Calculated properties

formula & system & functional & remark & result \\
\hline
InGaZnO$_{4}$ (amorphous, low density, 5.53 g/cm³) & Zn atom (neighbours O at 1.82, 1.84 and 2.01 Å; nearest metal Zn at 2.90 Å; 2.44 Å from the defect) at an O vacancy (charge +2; the missing O was bonded to 2 Ga and 2 Zn; nearest metals Zn at 2.1 Å, Ga at 2.3 Å, Ga at 2.4 Å, Zn at 2.4 Å and Ga at 2.9 Å) & DFT (r2SCAN) & not checked against measurements; a learned potential made the glass; without the cell's charged background, about 0.2 eV higher per unit of positive charge; with the core hole its sign may differ & initial-state contribution to the Zn 1s binding energy shift from the average over Zn atoms in the defect-free film 0.91 eV; change in the atom's initial-state Zn 1s binding energy on introducing the defect 1.53 eV \\
the gas-phase protolysis SiHCl3 + CH3CH(CH3)OH → SiHCl2OCH(CH3)2 + HCl & - & transition-state theory with Eckart tunneling on CCSD(T)//ωB97X-D3(BJ) & the same calculation in ωB97M-V missed its lab check on rates & log10(k$_{∞}$/cm³ molecule⁻¹ s⁻¹) at 100 °C -22.1; log10(k$_{∞}$/cm³ molecule⁻¹ s⁻¹) at 200 °C -20.7; log10(k$_{∞}$/cm³ molecule⁻¹ s⁻¹) at 300 °C -19.8; log10(k$_{∞}$/cm³ molecule⁻¹ s⁻¹) at 400 °C -19.2 \\